First-principles data

Task: estimate the PBEsol on r2SCAN+rVV10 geometries result for an unsupported 6-cation-layer ZrO2 (-111) slab cleaved from the monoclinic P21/c phase (bare, doped with 1 Ge for Zr per 44 Å² cell, dopants in the outermost cation layer) (remark: the same calculation in r2SCAN+rVV10 missed its lab check).
Answer: segregation energy from the film's middle (negative if favorable) -0.511 eV per Ge

Task: estimate the r2SCAN-D4//ωB97X-D3(BJ) result for gaseous SiOClBr (name: bromochlorooxosilicon) (remark: not checked against measurements).
Answer: vertical electron affinity 0.54 eV, adiabatic electron affinity (EA_a) 2.04 eV and E(neutral) − E(anion) at the anion's equilibrium geometry 3.17 eV

Q: What does harmonic transition-state theory on rev-vdW-DF2 give for the reaction MoH2Cp2* + H* → MoHCp2* + H2* on Mo(110) (remark: this method missed its lab check on barriers; only an estimate, as no saddle converged)?
A: The log10 of the forward rate coefficient in s⁻¹ per surface site at 200 °C, for unit coverages of the reactants is -2.7, the log10 of the forward rate coefficient in s⁻¹ per surface site at 300 °C, for unit coverages of the reactants is 0.4, the log10 of the forward rate coefficient in s⁻¹ per surface site at 400 °C, for unit coverages of the reactants is 2.7 and the log10(k_rev/s⁻¹) at 300 °C, per site at unit coverages is -8.7.

Q: What does HSE06-D3(BJ)//r2SCAN+rVV10 give for the reaction O-H* + Ru(EtCp)2 → O-Ru(EtCp)* + EtCpH (Ru(EtCp)2 = bis(ethylcyclopentadienyl)ruthenium) at a full inhibitor layer of bis(dimethylamino)dimethylsilane (bound by SiMe2(NMe2)2 + H* → SiC4H12N* + C2H7N; 2.0 per nm²), less one molecule per cell, on β-Si3N4(0001) with 6.0 OH and 6.0 NH per nm² (1.50 nm² cell) (remark: not checked against measurements; from a constrained structure, not a true saddle; the slab has a lower form)?
A: The apparent activation energy relative to the separated reactants is 0.29 eV, the E_a from the adsorbed state is 1.50 eV and the TS energy on the inhibited surface relative to that on the uninhibited surface, each at its best site is -0.69 eV.